crystal  space group  system  functional  remark  result
tetragonal SnScO  P4/nmm  -  r2SCAN meta-GGA  -  electronic density of states near the Fermi level (within about 0.2 eV) 0.222 states/eV per atom
ReMoSe4  -  freestanding sheet  r2SCAN meta-GGA  -  electronic density of states near the Fermi level (within about 0.2 eV) 0.506 states/eV per atom
tetragonal Al2WCo2  I4/mmm  -  DFT-LDA  -  electronic density of states near the Fermi level (within about 0.2 eV) 1.381 states/eV per atom; spin polarisation in the vicinity of the Fermi level -38.62 %; highest spin magnetic moment among all atomic sites 0.469 μB
cubic ReCs3H6  Fm-3m  -  DFT-LDA  -  electronic density of states near the Fermi level (within about 0.2 eV) 0.664 states/eV per atom; spin polarisation in the vicinity of the Fermi level -100 %; highest spin magnetic moment among all atomic sites 1.210 μB
tetragonal Pd2PtFeMn2  P4mm  -1.5% axial strain in the [110] direction  r2SCAN meta-GGA  not the ground state  electronic density of states near the Fermi level (within about 0.2 eV) 0.482 states/eV per atom; spin polarisation in the vicinity of the Fermi level -51.40 %; highest spin magnetic moment among all atomic sites 4.116 μB; strain energy 1.312 meV atom⁻¹; uniaxial stress (tension positive) -1.986 GPa
tetragonal SnCdTe2  P4/mmm  -  DFT (PBEsol)  -  electronic density of states near the Fermi level (within about 0.2 eV) 0.225 states/eV per atom; mean Fermi velocity ⟨vF⟩ 6.814 10⁵ m/s
PdCu2Al3  P4/mmm  +1.6% biaxial strain in the (001) plane  r²SCAN-L  -  electronic density of states near the Fermi level (within about 0.2 eV) 0.263 states/eV per atom; strain energy 2.433 meV atom⁻¹; direction-averaged in-plane stress σip (positive for tension) 2.293 GPa
tetragonal AlCoFe  I4mm  -  HSE06 hybrid DFT  -  electronic density of states near the Fermi level (within about 0.2 eV) 0.356 states/eV per atom; spin polarisation in the vicinity of the Fermi level -37.17 %; highest spin magnetic moment among all atomic sites 2.958 μB
tetragonal TiGaCu2S4  I-4  cell parameters taken from Cu2GaAlS4  r2SCAN meta-GGA  -  electronic density of states near the Fermi level (within about 0.2 eV) 0.144 states/eV per atom; spin polarisation in the vicinity of the Fermi level 100 %; highest spin magnetic moment among all atomic sites 0.833 μB
cubic SbRuO3  Pm-3m  -  r2SCAN meta-GGA  doubtful  electronic density of states near the Fermi level (within about 0.2 eV) 0.639 states/eV per atom; spin polarisation in the vicinity of the Fermi level -60.14 %; highest spin magnetic moment among all atomic sites 0.865 μB
CoPtNi2Si4  Pmm2  -  r2SCAN meta-GGA  doubtful: the average over energy may be far from the value at the Fermi level itself, and can even change the other way  electronic density of states near the Fermi level (within about 0.2 eV) 0.194 states/eV per atom
ZrTaNb  P3m1  -2.4% biaxial strain in the (0001) plane  r2SCAN meta-GGA  -  electronic density of states near the Fermi level (within about 0.2 eV) 1.232 states/eV per atom; mean Fermi velocity ⟨vF⟩ 3.090 10⁵ m/s; strain energy 16.12 meV atom⁻¹; direction-averaged in-plane stress σip (positive for tension) -5.425 GPa
In  I4/mmm  -  DFT (PBEsol)  -  electronic density of states near the Fermi level (within about 0.2 eV) 0.404 states/eV per atom; mean Fermi velocity ⟨vF⟩ 15.96 10⁵ m/s
Sc3Pt2Ga  Immm  -  r2SCAN meta-GGA  -  electronic density of states near the Fermi level (within about 0.2 eV) 0.491 states/eV per atom
tetragonal Ru2NbTi3  P4/mmm  cell parameters taken from Ti3NbCo2  DFT (PBEsol)  -  electronic density of states near the Fermi level (within about 0.2 eV) 0.584 states/eV per atom; Hill-averaged shear modulus GH 99.86 GPa; Hill-averaged Young's modulus 264.3 GPa; C11 431.7 GPa; C12 189.0 GPa; C13 169.8 GPa
B2 IrAl  Pm-3m  -  DFT (PBEsol)  -  electronic density of states near the Fermi level (within about 0.2 eV) 0.313 states/eV per atom
tetragonal Hg2GeSiAs4  I-42m  cell parameters taken from Hg2SnSiAs4  MVS  -  electronic density of states near the Fermi level (within about 0.2 eV) 0.062 states/eV per atom
hexagonal tungsten carbide  -  +1.2% axial strain in the [1-100] direction  r²SCAN+SOC  -  electronic density of states near the Fermi level (within about 0.2 eV) 0.136 states/eV per atom; strain energy 2.991 meV atom⁻¹; uniaxial stress (tension positive) 7.575 GPa
trigonal In3Ni2  P-3m1  -  WC  -  electronic density of states near the Fermi level (within about 0.2 eV) 0.340 states/eV per atom
tetragonal Zn3FeSc4  P4/mmm  -  DFT-LDA  -  electronic density of states near the Fermi level (within about 0.2 eV) 0.812 states/eV per atom
cubic NiLiNa2H6  Fm-3m  P = 3 GPa  DFT-LDA  -  electronic density of states near the Fermi level (within about 0.2 eV) 0.253 states/eV per atom
cubic Pd3V  Pm-3m  +0.5% (001) biaxial strain  r²SCAN-L  -  electronic density of states near the Fermi level (within about 0.2 eV) 0.976 states/eV per atom; spin polarisation in the vicinity of the Fermi level 72.99 %; highest spin magnetic moment among all atomic sites 1.549 μB; strain energy -0.406 meV atom⁻¹; direction-averaged in-plane stress σip (positive for tension) 0.972 GPa
tetragonal Al4Ba  I4/mmm  -1.5% (001) biaxial strain  DFT-LDA  -  electronic density of states near the Fermi level (within about 0.2 eV) 0.276 states/eV per atom
Ag2AuSn4  R-3m  at 2.5 GPa  WC  -  electronic density of states near the Fermi level (within about 0.2 eV) 0.420 states/eV per atom